Task: estimate the r2SCAN result for CrTi3S6 (R-3).
Answer: modulus of rigidity (G) 54.6 GPa, elastic modulus 128 GPa, negative ratio of transverse to axial strain 0.17, density ρ 3.64 g cm⁻³, bulk modulus B 63.0 GPa and universal anisotropy index A^U 0.19

Task: estimate the r2SCAN+rVV10 result for Ca(NH3BH3)2(BH4)2 (Aea2).
Answer: Bader volume averaged over Ca sites 12.8 Å3, Bader volume averaged over B sites 3.3 Å3, Bader volume averaged over N sites 14.3 Å3 and Bader volume averaged over H sites 7.8 Å3